We ran PET-OMAD-S (machine-learned potential) on hexagonal BaO (P6$_3$/mmc, #194) and found that its volume is 24.4 Å3/atom.
When rhombohedral Pb$_2$CdSnS$_4$ (R$\bar{3}$m, #166) is calculated with BEEF-vdW, the volume is 25.5 Å3/atom.
We ran DFT (LDA) on monoclinic Na$_4$H$_4$TeS$_3$ (Cm, #8) (remark: doubtful: it includes the strain energy of another functional's geometry) and found that its enthalpy of formation is -0.54 eV atom⁻¹.
We ran HISS on FeSb2 (I4/mcm) and found that its N(E) within ~0.2 eV of E$_F$ is 0.342 states/eV per atom, its spin polarization P close to the Fermi level is 18.62 % and its highest spin magnetic moment among all atomic sites is 3.317 μB.